Calculated properties

| formula | space group | case | functional | density of states within about 0.4 eV of the Fermi level [states/eV per atom] | energy relative to the unstrained cell [meV/atom] | mean in-plane stress, positive in tension [GPa] |
|---|---|---|---|---|---|---|
| LiFe2ZnAs2 | Pmma | +1% biaxial strain in the (001) plane | PBEsol | 0.569 | 1.283 | 1.852 |